crystal	space group	case	functional	valence band maximum below the vacuum level [eV]
AuAlS₂	P2/c, no. 13	(110) facet, 6.3 Å thick film	HSE06	7.3
Ti₂GeO₆	P4₂/mnm, no. 136	(001) facet, 8.8 Å thick film	r²SCAN+D3(BJ)-ATM	6.7